| crystal | space group | case | method | remark | static permittivity |
|---|---|---|---|---|---|
| Mg2Zn2STe3 | Pmm2 | +3% uniaxial strain along [100], other dimensions held | r2SCAN | - | 10.4 |
| Cs2Na2HgSb2 (cesium sodium mercury antimonide) | R-3m | - | BLYP+D3(BJ) | doubtful | 8.9 |
| NaLiSrBr4 (sodium lithium strontium bromide) | Cm | - | r2SCAN | - | 6.5 |
| CuBa2O2F | R-3m | (0001) in-plane biaxial strain of +1% | PBEsol | - | 13.1 |
| BeZn2CdTe4 (beryllium zinc cadmium telluride) | P-42m | - | r2SCAN | - | 10.2 |
| ZrSrSO6 | P312 | shear strain of +1.2% between the [11-20] and [0001] directions | r2SCAN | - | 17.2 |
| Mg4S3O5 | R3 | - | PBEsol | - | 17.4 |
| CsRbLiRhBr6 | P3m1 | -1.5% biaxial strain in the (11-20) plane | r2SCAN | - | 7.4 |
| Ba2AuP | R-3m | - | PBEsol | doubtful | 20.1 |
| AsNO | Cc | - | PBEsol | - | 7.9 |
| Al2S2Se | Cc | on the lattice of Ga2S2Se | r2SCAN | - | 7.8 |
| NaIn2I3 (sodium indium iodide) | Immm | (010) in-plane biaxial strain of -1.5% | r2SCAN | - | 19.3 |
| Ac2SH4 | R-3m | - | PBEsol | - | 13.4 |
| SbPO5 | P4/nmm | - | PBEsol | - | 10.0 |
| PbK6GeSe6 | Cm | - | PBEsol | - | 11.9 |
| ordered Sr0.5Ca0.5ZnTeO5 | C2 | - | PBEsol | - | 13.0 |
| Na2SrSiS3Se | Cm | - | r2SCAN | - | 10.4 |
| BaAlGaTe4 | P-42m | - | r2SCAN | - | 10.2 |
| Lu2MgSiO6 | R-3 | - | PBEsol | - | 23.9 |
| ordered Ba0.5Ca0.5S | R-3m | - | r2SCAN | - | 12.3 |
| ordered Mg0.5Cd0.25Zn0.25Te | Cm | +1.5% uniaxial deformation along [010] | r2SCAN | - | 8.9 |
| K2CsI2Br | Immm | - | PBEsol | - | 5.9 |
| LaSrPSe | R3m | +1.6% (0001) biaxial strain, out-of-plane dimension fixed | PBEsol | doubtful | 20.9 |
| BeZn3S4 | P-43m | - | PBEsol | - | 8.6 |